Calculated properties

[HSE06] diamond cubic Si, point defect In(Si), μ_tot(q = 0) = 1 μB, μ_tot(q = -1) = 0 μB (remark: depends on the cell's size): transition level above valence band (0/-1) = 0.12 eV, transition level below conduction band (0/-1) = 1.02 eV; vs lab value: Si (Fd-3m): defect level above the valence band 0.16 eV (for In, deep acceptor), defect level above the valence band 0.16 eV (for In, 300 K, acceptor)
[HSE06] monoclinic HfO2 in P21/c, C(O)–H(i) pair, O site, CN = 3 (Hf), d_avg = 2.08 Å, M = 1 μB (q = +2), 0 μB (q = +1) (remark: it has rearranged away from the named sites; one charge is never the lowest (negative U)): transition level above valence band (+2/+1) = 2.45 eV, transition level below conduction band (+2/+1) = 3.27 eV
[DD-RSH-CAM] rutile MgF2 in P42/mnm, interstitial C (remark: a lower state may be missing; the host's gap may be too wide; this method missed its lab check): transition level above valence band (+4/+2) = 5.77 eV, transition level below conduction band (+4/+2) = 8.44 eV, transition level above valence band (+2/0) = 8.30 eV, transition level below conduction band (+2/0) = 5.91 eV, transition level above valence band (0/-1) = 10.67 eV, transition level below conduction band (0/-1) = 3.54 eV
[HSE06] N on O's site in amorphous Ga-Zn oxide (Ga:Zn = 2:1), at an O site originally bonded to Ga at 1.85 Å, Ga at 1.92 Å, Zn at 2.20 Å, Zn at 2.24 Å (remark: a learned potential made the glass; not checked against measurements, and a related check on crystals missed; one site in one model; may include the glass's own relaxation): transition level above valence band (+1/-1) = 1.79 eV